Calculations on a shorted capacitor of polar (Pca21) HfO2 (001) between Ti-ended TiN(111) electrodes (8 cation planes thick, rock-salt TiN strained to fit the film, abrupt single-domain model, polarization counted from cubic fluorite, with 1 O added for each outermost cation at its top interface, polarized away from the top interface) with r²SCAN+rVV10 (remark: not checked against measurements) yield an out-of-plane zero-field polarization of the structure in the film's middle (counted from cubic fluorite) of 52.0 μC/cm², an electric displacement field in the film's middle of 51.4 μC/cm², an out-of-plane strain in the film's middle (relative to the bulk at the same in-plane lattice) of -0.1 % and a mean out-of-plane polar cation-anion offset in the bulk of 0.29 Å.

With r²SCAN+rVV10, we obtain for the reaction F* + H* → HF(g) (recombinative desorption) at an adatom and the nearest rest atom (Si-F and Ge-H) on otherwise clean Si(111)-(2×2) with adatoms (lateral cell area of 1.54 nm²) a F-H distance at the transition state (a bond that the reaction forms) of 1.15 Å, a Ge-H distance at the transition state (a bond that the reaction breaks) of 1.88 Å, a Si-F distance at the transition state (a bond that the reaction breaks) of 2.03 Å and a lower bound on the transition state's imaginary frequency of 695 cm-1.

With DFT-r2SCAN, we obtain for an O atom (bonded to 4 In; 2.94 Å from the defect) at an O vacancy (charge +2; the missing O was bonded to 4 In; nearest metals In at 2.3 Å, In at 2.7 Å, In at 2.7 Å, In at 2.9 Å and In at 3.5 Å) in amorphous indium zinc oxide with an atomic In:Zn ratio of 5:1 (remark: not checked against measurements; a learned potential made the glass; includes a lasting rearrangement of the glass; without the cell's charged background, about 0.2 eV higher per unit of positive charge; with the core hole its sign may differ) an initial-state O 1s binding-energy shift (relative to its element's mean in the defect-free film) of 0.37 eV and an initial-state O 1s binding-energy shift (relative to the same atom without the defect) of 0.16 eV.

Calculations on a defect pair of a Ca-for-Al substitution and a Zn-for-Al substitution in AlN (charge +1, spin 3/2, about Cs symmetry, nucleus: Zn with 4 N at 1.97 to 2.07 Å, part of the defect, 3.96 Å from the atom with the most spin) with DD-PBE0 on HSE06 geometries (remark: a state with opposed spins is lower; the ground state is unsure) yield a quadrupole coupling eQVzz/h of ⁶⁷Zn of 31.8 MHz and a net spin on the atom (in its Voronoi cell) of 0.038 electrons.

Calculations on the reaction Ru(acac)2(CO)2* → Ru(acac)2(CO)* + CO* on Ru(10-15) precovered with 5.9 CO per nm² (1.69 nm² cell, acac: acetylacetonate) with rev-vdW-DF2 (remark: this method missed its lab check on clean surfaces' barriers) yield an activation barrier from the adsorbed reactant of 0.04 eV.

Calculations on a Si atom (in H8NSi3; bonded to 3 H and N, and to Cu of the surface) of reacted trisilylamine (split into H8NSi3 (on Cu) and H (on Cu)) on clean Cu(100) surface (surface coverage 0.99 nm⁻²) with r²SCAN+rVV10 (remark: other products may be lower) yield a shortest bond length Si-H of 1.48 Å, a longest bond length Si-H of 1.54 Å, a bond length Si-N of 1.74 Å, a bond length Si-Cu (to the surface) of 2.79 Å and a height above the adsorbate-free surface's top heavy atom of 2.6 Å.

With RPBE on rescaled r²SCAN geometries, we obtain for an interstitial N atom in IrO<sub>2</sub> (space group P4<sub>2</sub>/mnm, tetragonal) (kick-out configuration with N on the O site, in equilibrium with 1 bar N<sub>2</sub>, provided no compound precipitates) (remark: not checked against measurements) a log10 of the solubility in N atoms per host atom (100 °C) of -61.5, a log10 of the solubility in N atoms per host atom (400 °C) of -36.1 and a log10 of the solubility in N atoms per host atom (800 °C) of -24.4.

With DFT-r2SCAN, we obtain for a Zn atom (bonded to 4 O; 3.79 Å from the defect) at an O vacancy holding two H (charge 0; as two H on metals; the missing O was bonded to 2 Ga and 1 Zn; nearest metals Zn at 1.7 Å, Ga at 2.3 Å, Ga at 2.3 Å, Zn at 3.4 Å and Ga at 3.4 Å) in amorphous gallium zinc oxide with an atomic Ga:Zn ratio of 1:2 (remark: such values missed their lab check; a learned potential made the glass) a quadrupole coupling C_Q of ⁶⁷Zn of 32.1 MHz and a field-gradient asymmetry η of 0.61.

Calculations on a regular Si-Si bond with an added S atom near the SiO<sub>2</sub>/Si(001) interface (0.2 Å deep in a-SiO<sub>2</sub>, measured from interface 2) with HISS (remark: one site in one model; shallow levels aren't counted; includes a wider rearrangement of the stack) yield a stable charge across the gap of Si of 0.00 e.

With DD-PBE0 on HSE06 geometries, we obtain for a defect pair of a N-for-O substitution and an Y-for-Hf substitution in baddeleyite-type HfO<sub>2</sub> (charge -1, spin 1/2, on the O site with 4 Hf at a mean 2.20 Å, about C1 symmetry, nucleus: O with 3 Hf at 2.04 to 2.15 Å, 2.79 Å from the atom with the most spin) (remark: this charge is never the stable one) an isotropic ¹⁷O hyperfine coupling a of -8.40 MHz, an axial ¹⁷O hyperfine coupling b (A∥ = a + 2b) of -5.93 MHz, a quadrupole coupling eQVzz/h of ¹⁷O of -0.65 MHz and a net spin on the atom (in its Voronoi cell) of 0.034 electrons.

With transition-state theory with Eckart tunneling on ωB97M-V//ωB97X-D3(BJ), we obtain for the vapor-phase conversion of RhCl₃ into RhH(GeH₃)Cl₃ via GeH₄ oxidative addition (remark: this method missed its lab check on rates; a ground state's spin is unsure; part of the path wasn't followed, so the barrier may be higher; overstated, as the saddle lies below the reactants; may be far slower at low pressure) a log10 of the reaction probability per collision (100 °C, high-pressure limit) of -0.2, a log10 of the reaction probability per collision (200 °C, high-pressure limit) of -0.7, a log10 of the reaction probability per collision (300 °C, high-pressure limit) of -1.2 and a log10 of the reaction probability per collision (400 °C, high-pressure limit) of -1.6.

Calculations on a defect pair of an Al-for-In substitution and an Al-for-In substitution in bixbyite In<sub>2</sub>O<sub>3</sub> (space group Ia-3, cubic) (charge +1, spin 1/2, on the In site with 6 O at a mean 2.18 Å and the In site with 6 O at a mean 2.19 Å, about C1 symmetry, nucleus: In with 6 O at 2.11 to 2.32 Å, 2.32 Å from the atom with the most spin) with DD-PBE0 on HSE06 geometries yield a quadrupole coupling eQVzz/h of ¹¹⁵In of -157 MHz and a net spin on the atom (in its Voronoi cell) of -0.009 electrons.

Calculations on the band of the Si-O stretch of OH bonded to Ru and Si (one mode per cell) at the reacting site after the step O-Ru(EtCp)* + N2H4 → O-Ru(NHNH2)* + EtCpH (earlier: Ru(EtCp)(dmpd) binds at O-H and loses dmpd as Hdmpd; dmpd = 2,4-dimethylpentadienyl) on α-cristobalite SiO2(101) with 4.9 single silanols per nm² (1.6 nm² cell) with r²SCAN+rVV10 (remark: such values missed their lab check in r2SCAN+rVV10; the product may have lower forms) yield a harmonic wavenumber of 856 cm-1 and a harmonic wavenumber with D in place of H of 854 cm-1.

Calculations on an O atom (bonded to 4 In; 3.35 Å from the defect) at interstitial H (charge -1; as H on metal; nearest metals Zn at 1.7 Å, In at 1.9 Å, In at 2.7 Å, In at 3.3 Å and Ga at 3.3 Å) in amorphous In-Ga-Zn-O (In:Ga:Zn = 5:1:3) with HSE06 on r²SCAN geometries (remark: such values missed their lab check; a learned potential made the glass; usually not the lowest form at this charge) yield a quadrupole coupling C_Q of ¹⁷O of 2.32 MHz.

With optB86b-vdW on r²SCAN geometries, we obtain for a Mo-for-Os substitution in OsAl (space group Pm-3m, cubic) (remark: not checked against measurements) a solution energy (against bulk Mo and bulk Os) of 0.81 eV.

With r²SCAN ΔSCF, we obtain for vanadium (V, which isn't a vacancy) on Si's site next to interstitial H in 4H-SiC (space group P63mc) (4H polytype, charge +2, on the Si site with 4 C at 1.88 to 1.89 Å, atom: C with 1 H at 1.09 Å and 3 Si at 1.87 Å, 1.1 Å from the defect) (remark: such values missed their lab check) an initial-state part of the C 1s shift (relative to the same site in the perfect crystal) of 0.88 eV and a final-state (screening) part of the C 1s shift (relative to the same site in the perfect crystal) of 0.10 eV.

With CCSD(T) with measured sublimation enthalpies, we obtain for the reaction MoO2(acac)2(g) + 11 N2H4(g) → Mo(s) + 4 HCN(g) + 6 CO(g) + 18 NH3(g) (acac: acetylacetonate) a reaction enthalpy at 298 K of -8.72 eV.

With ωB97X-D3(BJ), we obtain for the gas-phase ligand exchange Ni(CH2CHCH2)Cp + In(CH3)3 → Ni(CH3)Cp + In(CH2CHCH2)(CH3)2 a Ni-C distance (reacting bond in the first reactant) of 1.94 Å, a Ni-C Mayer bond order (reacting bond in the first reactant) of 1.96, a Hirshfeld charge on the Ni in the first reactant of 0.10 e, a In-C distance (reacting bond in the second reactant) of 2.15 Å, a In-C Mayer bond order (reacting bond in the second reactant) of 1.03 and a Hirshfeld charge on the In in the second reactant of 0.60 e.

Calculations on zinc on the silicon site near the interface of a-SiO<sub>2</sub> on a-InGaZnO<sub>4</sub> (4-coordinated site (all O) in amorphous SiO<sub>2</sub>, 2.1 Å away from interface 2) with TASK (remark: one site in one model; a metastable level in HSE06; includes a wider rearrangement of the stack; not converged with the cell's size; the same calculation in HSE06 missed its lab check) yield a transition level above valence band of amorphous InGaZnO4 (-1/-2) of 0.58 eV.

With r²SCAN+rVV10, we obtain for a slab model of the tetragonal Hf<sub>0.5</sub>Zr<sub>0.5</sub>O<sub>2</sub> (001) surface (P42/nmc, free-standing, 6 cation layers) (indices based on a 3.6 × 3.6 × 5.2 Å unit cell, alternating Hf/Zr layers, 1 substitution(s) of 2 Cl for one O per 26 Å² on each side) (remark: the same calculation in HSE06 missed its lab check; it may have no barrier to the lower form; only metastable; the k-mesh can miss a band edge) an ionisation energy (from the bulk band edge, mean of both faces) of 9.28 eV.

Calculations on the etch step Br2(g) → Br and Br, at the surface (Br2 breaking its Br-Br bond) on bare hex-La<sub>2</sub>O<sub>3</sub>(0001) (1.20 nm² slab model) with r²SCAN+rVV10 (remark: not checked against measurements) yield an adsorption energy before reaction (negative if bound) of -1.24 eV and a reaction energy (from the separated reactants to the product) of -1.13 eV.

Calculations on the reaction TaH2(NH2)Cp2* → TaH(NH2)Cp2* + H* on N-terminated ε-TaN(10-11) with optB88-vdW//rev-vdW-DF2 (remark: this method puts whole depositions too far uphill; an adsorbate's ring lies on the surface, and has nearly left its metal) yield a reaction energy (each species adsorbed separately) of -0.51 eV.

Calculations on a defect pair of a B-for-Ga substitution and a Ga antisite on the As site in GaAs (charge +1, spin 1/2, about Cs symmetry, nucleus: As with 4 Ga at 2.44 to 2.47 Å, 4.04 Å from the atom with the most spin, mean of 2 alike) with PBEsol on HSE06 geometries (remark: probably depends on the cell's size; the isotropic part lacks core polarization; in a test radical the isotropic part was over 25% off the all-electron value) yield an isotropic ⁷⁵As hyperfine coupling a of 34.6 MHz and an axial ⁷⁵As hyperfine coupling b (A∥ = a + 2b) of 23.8 MHz.

With PBEsol on HSE06 geometries, we obtain for a defect pair of a Zn-for-Ga substitution and a Ga vacancy defect in GaN (charge -1, spin 3/2, about C1 symmetry, nucleus: Zn with 4 N at 1.97 to 2.04 Å, part of the defect, 1.97 Å from the atom with the most spin) a quadrupole coupling eQVzz/h of ⁶⁷Zn of 11.8 MHz and a net spin on the atom (in its Voronoi cell) of 0.024 electrons.

With PBEsol on r²SCAN+rVV10 geometries, we obtain for a wurtzite Al<sub>0.67</sub>Sc<sub>0.33</sub>N(0001) thin-film capacitor with its top and bottom Pt(111) electrodes shorted together (8 cation planes, zigzag-chain ordering, coherently strained fcc Pt, abrupt single-domain, Mo-substituted first electrode plane at the top interface, P toward the top interface) (remark: the same calculation in HSE06 missed its lab check; an electrode reconstructed) an electron barrier (interface that the polarization points away from) of 1.50 eV, an electron barrier (interface that the polarization points toward) of 1.21 eV, a hole barrier (interface that the polarization points away from) of 1.25 eV and a hole barrier (interface that the polarization points toward) of 1.54 eV.

Calculations on 2H-MoSe2 (P63/mmc) with Ti on 4.17% of the Mo sites (6.7×10²⁰ cm⁻³) (bulk layered crystal, periodic array of neutral dopants, at the undoped r2SCAN+rVV10 lattice, no spin-orbit coupling) with LAK on r²SCAN+rVV10 geometries (remark: the same calculation in HSE06 missed its lab check; the sampled k-points may miss some valleys) yield an optical effective mass (undoped host with as many holes in jellium) of 0.993 m_e and a unscreened plasma energy (undoped host with as many holes in jellium) of 1.37 eV.

Calculations on a defect pair of a P-for-Si substitution and a P-for-Si substitution in β-Si<sub>3</sub>N<sub>4</sub> (space group P6<sub>3</sub>/m, hexagonal) (total spin moment of 1 μB in the -1 charge state and 0 μB in the -2 charge state) with DFT-r2SCAN (remark: it has rearranged away from the named sites; one charge is never the lowest (negative U); such barriers missed their lab check, and real ones can be far lower) yield a classical capture barrier from the configuration-coordinate curves (electron capture at charge -1) of 0.00 eV, a Marcus capture barrier (electron capture at charge -1) of 0.00 eV, a classical capture barrier from the configuration-coordinate curves (hole capture at charge -2) of 2.11 eV and a Marcus capture barrier (hole capture at charge -2) of 1.14 eV.

With RPBE, we obtain for Pt_1 on Al(110) (remark: the same calculation in r2SCAN+rVV10 missed its lab check on metal adatoms; the adatom is metastable, as it's lower once it enters or rearranges the surface) an adsorption energy from the free atom (negative if bound) of -6.722 eV.

Calculations on Bi on Ge's site next to S on Ge's site in diamond-cubic Ge (space group Fd-3m) (at the measured lattice, charge +1, atom: Bi with 3 Ge at 2.69 Å and 1 S at 3.22 Å, part of the defect) with HSE06 ΔSCF on r²SCAN geometries (remark: such values missed their lab check, which had only other elements; one k-point can split like atoms by about 0.3 eV; the frozen core may make Bi's shifts too large) yield a core-level Bi 4f binding-energy shift (relative to Bi on Ge's site at charge +1) of -0.61 eV.

Calculations on Si migration in bulk fcc Ir with DFT-r2SCAN (remark: this method missed its lab check) yield an activation energy including any defect formation of 3.21 eV.

With r²SCAN+rVV10, we obtain for the reaction Si-O + NH3 → Si-NH2 + H-O of one molecule with one Si-O bond in La<sub>2</sub>Si<sub>2</sub>O<sub>7</sub> in the amorphous state (at a representative 1.61 Å Si–O bond, with the attacked Si coordinated by 4 O, and the leaving O by 1 Si and 2 La at 95° and 139° to that bond) (remark: a learned potential made the glass; other bonds change too; the attacked bond doesn't fully break) a zero-point correction to the transition-state energy (relative to the free gas and the empty glass) of -0.01 eV and a zero-point correction to the reaction energy (from the free gas and the empty glass) of 0.11 eV.

With r²SCAN+rVV10, we obtain for a free-standing (001) film of 6 cation layers cut from polar orthorhombic (Pca21) ZrO2 (polar axis c, 1×2 cell, with 2 × (OH⁻ added on the positive face and H⁺ added on the negative face), doped with 2 Sm for Zr and 1 O vacancy per 53 Å² cell, dopants in the middle layers) (remark: not checked against measurements; the doped film is only metastable; includes a rearrangement of a face) a solution energy (taking up bixbyite Sm2O3 and giving off monoclinic ZrO2) of -0.058 eV per Sm.